Computed values

Within ωB97M-V//r2SCAN+rVV10, the etch step (*O)3Si(OH) + FNO(g) → (*O)3SiF + OH(NO)(g) (FNO replacing OH) on amorphous SiO2 with a surface OH concentration of 4.1 × 10¹⁴ cm⁻² (at one SiO₄ unit with initial-state Si–O distances of 1.59, 1.61, 1.64 and 1.65 Å, lateral cell area 1.45 nm²) (remark: not checked against measurements; one patch of a glass that a learned potential made; one site of one small amorphous model; the surface is metastable, as it has a lower form) is found to have a reactant adsorption energy before reaction (negative means binding) of -0.44 eV, a reaction energy from the separated reactants to the separated products of -0.56 eV, a reaction energy before product desorption, relative to the separated reactants of -0.75 eV and a reaction energy of the product desorption step of 0.19 eV. Within r2SCAN+rVV10, the etch step (*Ge)2GeF2 + HF(g) → (*Ge)GeF3 + *GeH (HF breaking the Ge-Ge back bond; once the site has reacted with 1 F2) on F/Ge(100)-(2×1) with F-Ge-Ge-F dimers (1.28 nm² slab model) (remark: not checked against measurements) is found to have an E_ads of the reactant (negative if bound) of -0.57 eV and an energy change on forming the product from the separated reactants of -0.03 eV. The etch step (*Si)3Si• + CH3Cl(g) → (*Si)3SiCl + CH3(g) (the dangling bond taking Cl from CH3Cl) on Si(111):F with one F per top Si (A = 1.15 nm² per surface cell) was studied in r2SCAN+rVV10 (remark: not checked against measurements), where its reactant adsorption energy before reaction (negative means binding) equals -0.33 eV, its reaction energy from the separated reactants to the separated products equals -0.55 eV, its reaction energy before product desorption, relative to the separated reactants equals -0.64 eV and its reaction energy of the product desorption step equals 0.09 eV. Within HSE06-D3(BJ)//r2SCAN+rVV10, the etch step (*Ge)2Ge(OH)2 + H2O(g) → (*Ge)Ge(OH)3 + *GeH (H2O breaking the Ge-Ge back bond; once the site has reacted with 1 H2O) on Si0.5Ge0.5(100)-(2×1) slab with every dimer atom bonded to a single H (A = 1.22 nm² per surface cell) (remark: not checked against measurements; one random arrangement of the alloy) is found to have a reactant adsorption energy before reaction (negative means binding) of -0.47 eV and an energy of the product relative to the separated reactants of 0.30 eV.